{"formula": "a parallel bilayer of MgCl2 sliding from AbC AbC to AbC BcA stacking", "case": "sites lettered from the bottom, anions in capitals", "xc": "optB86b-vdW", "remark": "not checked against measurements", "lattice constant (fixed at the monolayer value) [Å]": 3.626, "peak shear stress τ_max, sliding from the AbC AbC stacking [MPa]": 216}
{"formula": "SnSSe over SnS₂ (S, Sn and Se planes from the bottom up) under AbC AcB-to-AbC BaC sliding", "case": "site letters run upward, cations lowercase and anions uppercase, layers constrained to equal in-plane lattice constants", "xc": "r2SCAN+rVV10", "remark": "not checked against measurements", "lattice constant a [Å]": 3.694, "biaxial strain in the SnS₂ layer [%]": 1.07, "equibiaxial strain of the SnSSe layer, stacked S-Sn-Se from the bottom [%]": -1.12, "magnitude of the electrostatic potential step across a lone SnSSe layer on this lattice [V]": 0.303, "change in the electrostatic potential jump, upper minus lower vacuum [mV]": -23.8, "switchable vertical polarization in 2D (half the absolute difference in areal dipole density between the two states) [pC/m]": 0.105}
{"formula": "AgSbP₂S₆ monolayer, CuInP₂S₆ structure type", "case": "relaxed from a polar start", "xc": "r2SCAN+rVV10", "remark": "it has no polar well", "lattice constant a [Å]": 6.310}
{"formula": "a bilayer of GaSe-type GaInS2 (S-In-Ga-S from the bottom) on SnS2 sliding from AbC AbbA to AbC BccB stacking", "case": "sites lettered from the bottom, anions in capitals, strained to a common lattice", "xc": "DFT-LDA", "remark": "not checked against measurements", "lattice constant a [Å]": 3.640, "change in the electrostatic potential jump, upper minus lower vacuum [mV]": -3.2, "switchable vertical polarization in 2D (half the absolute difference in areal dipole density between the two states) [pC/m]": 0.014, "sliding barrier out of AbC BccB stacking [meV per unit cell]": 17.21, "sliding barrier per area (out of AbC BccB stacking) [meV/Å²]": 1.500, "per-cell sliding energy barrier out of AbC AbbA stacking [meV per unit cell]": 16.59}
{"formula": "a bilayer of GaSe-type GaInS2 (S-Ga-In-S from the bottom) on SnSe2 sliding from AbC AccA to AbC BaaB stacking", "case": "sites lettered from the bottom, anions in capitals, strained to a common lattice", "xc": "rev-vdW-DF2", "remark": "not checked against measurements", "lattice constant a [Å]": 3.783, "change in the electrostatic potential jump, upper minus lower vacuum [mV]": -58.9, "switchable vertical polarization in 2D (half the absolute difference in areal dipole density between the two states) [pC/m]": 0.261}
{"formula": "parallel bilayer of MoSi₂N₄ sliding from AbBcBbA BcCaCcB to AbBcBbA CaAbAaC stacking", "case": "layers pressed together at 8 GPa, registry given from bottom to top, anions as capital letters", "xc": "optB86b-vdW", "remark": "not checked against measurements", "lattice constant (fixed at the monolayer value) [Å]": 2.903, "change in the electrostatic potential jump, upper minus lower vacuum [mV]": -718.6, "switchable vertical polarization in 2D (half the absolute difference in areal dipole density between the two states) [pC/m]": 3.181, "maximum interlayer shear stress [MPa]": 1561, "C11 component of the monolayer's 2D stiffness tensor [N/m]": 539.1, "C12 component of the monolayer's 2D stiffness tensor [N/m]": 155.6}
{"formula": "single-layer α-In₂Se₃-structured Ga₂SeTe₂ with atomic planes Te/Ga/Se/Ga/Te from the bottom up", "case": "relaxed from a polar seed structure with metal-anion tetrahedra below and octahedra above", "xc": "DFT-LDA", "remark": "not checked against measurements; another form is lower than the polar one", "lattice constant a [Å]": 3.976, "vertical distance between the topmost and bottommost atoms [Å]": 6.48, "z_X,mid − (z_M1 + z_M2)/2 [Å]": 0.409, "perpendicular 2D polarization P_⊥ (positive from bottom to top) [pC/m]": -8.13, "V(top vacuum) − V(bottom vacuum) [V]": -0.918}
{"formula": "a 6-layer stack of WS2 in AbA BcB CaC AbA CaC AbA stacking", "case": "sites lettered from the bottom, anions in capitals", "xc": "optB86b-vdW", "remark": "not checked against measurements", "lattice constant (fixed at the monolayer value) [Å]": 3.168, "change in electrostatic potential from the bottom vacuum to the top vacuum [mV]": -172.6, "perpendicular 2D polarization P_⊥ (positive from bottom to top) [pC/m]": -1.528}